Calculated properties

Calculations on Bi substituting for Sb (site 3 of 3) in Sr2Pd3CuSb4 (P-4m2) (1 in 16) with r2SCAN+SOC (remark: doubtful: it includes the strain energy of another functional's geometry) yield a substitution energy E<sub>sub</sub> of 0.60 eV.
Calculations on substitutional As on the Sn site in SnGaBaH (#156) (site fraction 1/9) with PET-MAD-S 1.6 (machine-learned potential) yield a substitution energy E<sub>sub</sub> of -0.36 eV.
Calculations on substitutional Zn on the Fe site (next to 3 Co, 7 Fe and 4 Ga) in Ga<sub>2</sub>CoFe<sub>4</sub> (#166) (site fraction 1/16) with DFT-PBEsol yield a substitution energy E<sub>sub</sub> of 0.38 eV.
Calculations on substitutional Sr on the Ba site in AuMgBa (#187) (site fraction 1/8) with optB88-vdW (remark: doubtful: it includes the strain energy of another functional's geometry) yield a substitution energy E<sub>sub</sub> of -0.03 eV.
With r2SCAN+D3(BJ), we obtain for substitutional N on the C site (site 3 of 3) in NbHf<sub>4</sub>C<sub>5</sub> (#166) (site fraction 1/20) (remark: doubtful: it includes the strain energy of another functional's geometry) a substitution energy E<sub>sub</sub> of -1.53 eV.
Calculations on substitutional Si on the In site (next to 4 P) in In<sub>4</sub>NP<sub>3</sub> (#38) (site fraction 1/16) with r2SCAN+D3(BJ) (remark: doubtful: it includes the strain energy of another functional's geometry) yield a substitution energy E<sub>sub</sub> of -0.73 eV.
With r2SCAN+D3(BJ), we obtain for Bi substituting for Rh in MgRhF6 (R-3) (1 in 4) (remark: doubtful: the cell isn't fully relaxed) a substitution energy E<sub>sub</sub> of -1.89 eV.
With MS0, we obtain for substitutional S on the O site in cubic antiperovskite Ca<sub>3</sub>GeO (#221) (site fraction 1/8) (remark: doubtful: it includes the strain energy of another functional's geometry) a substitution energy E<sub>sub</sub> of 3.85 eV.
With DFT-PBEsol, we obtain for substitutional Ge on the Al site (next to 2 Co and 6 Fe) in Al<sub>2</sub>CoFe (#51) (site fraction 1/16) a substitution energy E<sub>sub</sub> of 0.13 eV.
With PET-OMat-S (machine-learned potential), we obtain for substitutional Ga on the Ge site in Cu<sub>6</sub>YGe<sub>2</sub> (#123) (site fraction 1/8) a substitution energy E<sub>sub</sub> of 0.05 eV.
Calculations on substitutional Hf on the Ca site (next to 3 Ba, 1 Ca and 4 Sr) in Ca<sub>3</sub>Sr<sub>2</sub>Ba<sub>2</sub> (#166) (site fraction 1/12) with DFT-HSE06 (remark: doubtful: it includes the strain energy of another functional's geometry) yield a substitution energy E<sub>sub</sub> of 2.58 eV.
With PET-OMat-S (machine-learned potential), we obtain for substitutional Mo on the W site in Zn<sub>6</sub>W (#225) (site fraction 1/4) a substitution energy E<sub>sub</sub> of -0.48 eV.